First-principles data

Crystal & Space group & System & Method & Voronoi atomic spin population ρ [electrons] \\
\hline
hexagonal La₂O₃ & P3̄m1, no. 164 & Y replacing La complexed with Y replacing La, charge +1, spin 1/2, about Cs symmetry, nucleus: Y with 7 O at 2.22 to 2.89 Å, part of the defect, 2.56 Å from the atom with the most spin, mean of 2 alike & PBEsol on HSE06 geometries & -0.008 \\